First-principles data

* baddeleyite-type hafnium oxide, interstitial N adjacent to Ti replacing Hf, total magnetic moment 0 μB for q = +3 and 1 μB for q = +2, metastable configuration at q = +3: r²SCAN + one-dimensional multiphonon theory with HSE06 coupling (remark: the host also self-traps holes; the repulsion is overstated; such values missed their lab check badly, and real capture can be far faster) direct nonradiative multiphonon hole capture cross section at T = 300 K, initial charge state +2 3.3e-22 cm²
* bilayer ZnBr₂ on PtSe₂ (CdI₂-type, parallel, AbC AbC), stacking listed bottom to top, anions in uppercase, layers strained to a common in-plane lattice constant: LDA (remark: not checked against measurements) VB edge position relative to E_vac on the upper side -5.599 eV, energy of the conduction band bottom with the top-side vacuum level set to zero -4.213 eV
* β-silicon nitride (P6₃/m, No. 176), Pd replacing Si, charge -3, spin 1/2, about C1 symmetry, nucleus: Pd with 4 N at 2.01 to 2.26 Å and 1 Si at 2.41 Å, part of the defect and with the most spin: HSE06 local spin population from Voronoi analysis 0.662 electrons, site-projected net spin of s character (PAW sphere) 0.008 electrons, local p-channel spin population (PAW-sphere projection) 0.015 electrons, d-orbital spin population in the atom's PAW sphere 0.538 electrons
* bare wurtzite ZnO(10-10), recoil ejection of Zn from the surface, kick 50° from the outward normal at a random open azimuth to the Zn atom, which has 3 Zn-O bonds to the surface and lies 0.34 Å below the highest atom, 1.34 nm² cell at 0 K: r²SCAN molecular dynamics (remark: not checked against measurements; may be off, as the trajectory didn't conserve energy well) estimated outward kinetic energy of the ejected Zn atom after a recoil of 10.81 eV 0.09 eV
* gaseous Zn(NCO)2, name: bis(isocyanato)zinc: G0W0@ωB97X-D3(BJ)//ωB97X-D3(BJ) (remark: not checked against measurements) vertical ionization energy from occupied level 8 (counted from the HOMO, degenerate levels as one) 17.4 eV, vertical ionization energy from occupied level 9 (counted from the HOMO, degenerate levels as one) 17.7 eV, vertical ionization energy from occupied level 10 (counted from the HOMO, degenerate levels as one) 19.0 eV, vertical ionization energy from occupied level 11 (counted from the HOMO, degenerate levels as one) 20.5 eV, vertical ionization energy from occupied level 12 (counted from the HOMO, degenerate levels as one) 28.8 eV, vertical ionization energy from occupied level 13 (counted from the HOMO, degenerate levels as one) 33.7 eV
* a single Re adatom on Rh(100): transition-state theory on r²SCAN+rVV10 (remark: this method missed its lab check on barriers; the adatom is metastable, as it's lower once it enters or rearranges the surface; the program warned about an electronic state; the prefactor is assumed, and may be tenfold off) exchange frequency per pathway with a surface atom at 25 °C 86 s⁻¹, exchange frequency per pathway with a surface atom at 100 °C 11000 s⁻¹, exchange frequency per pathway with a surface atom at 250 °C 2.9e+06 s⁻¹, exchange frequency per pathway with a surface atom at 400 °C 6.4e+07 s⁻¹
* perovskite BaTiO₃ with 2 Nd substituting for Ba and 1 Ba vacancy per 8 formula units, lowest-energy arrangement found, stress-free, space group P4mm, pseudocubic axes with a ≤ b ≤ c, single domain at 0 K, clamped strain: PBEsol (remark: the same calculation in r2SCAN+rVV10 missed its lab check; the cell is polar, so this may be a frozen ferroelectric's response) avg. static dielectric constant κ 287, static dielectric constant along a 412, static permittivity in the b direction 412, c-axis static κ 35.9
* gaseous InH2(OH2), name: aquadihydridoindium: binary-encounter-Bethe (BEB) theory on G0W0 levels//ωB97X-D3(BJ) (remark: not checked against measurements) peak position of the electron-impact ionization cross section 72 eV
* pristine GaN (101̄0) facet, F atom (in C5HF6O2; bonded to C, and to Ga of the surface) of reacted hexafluoroacetylacetone (enol) (split into C5HF6O2 (on Ga and N) and H (on N)), surface coverage 1.01 nm⁻²: HSE06 ΔSCF on r²SCAN+rVV10 geometries (remark: not checked against measurements; other products may be lower) ΔEB(F 1s) vs. F bonded to C in gas-phase Hhfac, mean of 3 alike atoms -2.03 eV
* H interstitial in amorphous In-Si-O (In:Si = 5:1), structure 6, 155 atoms per cell: HISS (remark: a learned potential made the glass; the activation energy is too high, to judge by measurements on In-Ga-Zn oxides) percolation threshold energy for long-range hopping above the most stable site, charge state +1 1.81 eV
* In substituting for P near the interface between Al₂O₃ and In-terminated InP(001), 1.1 Å into the InP from interface 2, the lower cation-terminated (001) face of InP against Al2O3, at a site bonded to 4 In: HSE06 (remark: one site in one model) net magnetic moment (spin only) in charge state +2 0.00 Bohr magnetons, shortest interatomic distance from the In atom to a bonded neighbour, O, charge state +2 2.153 Å, Q(In) from IAO analysis, charge state +2 0.50 e
* gas-phase abstraction Si(CH3)3(N(CH3)2) + F → Si(CH3)3(N(CH2)(CH3)) + HF: ωB97M-V//ωB97X-D3(BJ) ΔrH(298 K) -183.4 kJ/mol, ΔG of reaction at 100 °C and 1 bar -193.0 kJ/mol, ΔG of reaction at 200 °C and 1 bar -195.8 kJ/mol, ΔG of reaction at 300 °C and 1 bar -198.8 kJ/mol, ΔG of reaction at 400 °C and 1 bar -201.8 kJ/mol